compound	space group	method	average DOS within approximately ±0.2 eV of the Fermi level [states/eV per atom]	mean carrier speed at the Fermi energy [10⁵ m/s]	ΔE (vs. C2/c phase) [meV atom⁻¹]
SbO2	Fm-3m	GGA-PBEsol	0.488	3.741	352.0